Calculated properties

formula & space group & case & functional & result \\
\hline
SrAu$_2$Ag$_2$ & I4/mmm & - & SevenNet-l3i5 (machine-learned potential) & average volume per atom 23 Å³ per atom \\
Sc$_5$GeS$_5$ & C2/m & - & DFT-PBEsol & transverse elastic wave velocity in the polycrystal 3.980 km/s; Θ$_D$ (elastic) 490.8 K \\
C14 TaCo$_2$ & - & substitutional hafnium on the cobalt site ($\mathrm{Hf_{Co}}$) (site 1 of 2), 1 in 24 & DFT-PBEsol & density of states within about 0.4 eV of the Fermi energy 1.335 states/eV per atom; near-E$_F$ spin polarization -4.48 %; max. atomic spin moment m$_s$ 0.731 μB \\
(110)-oriented Ir$_3$Ni$_7$ surface & C2/m & 10.4 Å film & hybrid DFT (HSE06) & theoretical band-gap energy 0.0 eV \\
(11$\bar{2}$0)-oriented LaYSeS surface & R3m & 16.1 Å film & hybrid DFT (HSE06) & workfunction 2.4 eV \\
Zr4NiCu & P4/mcc & - & DFT-PBEsol & bulk modulus B 123 GPa \\
Ca$_2$MgPt$_2$ & - & (100) slab, about 9 Å thick, with Ba for the outermost Ca & DFT (r2SCAN) & theoretical band-gap energy 0.0 eV \\
CaPb$_4$S$_5$ & I4/m & neutral lead self-interstitial ($\mathrm{Pb_{i}}$), 30-atom cell & AM05 & theoretical HOMO-LUMO energy gap ΔE$_{HL}$ 0.283 eV \\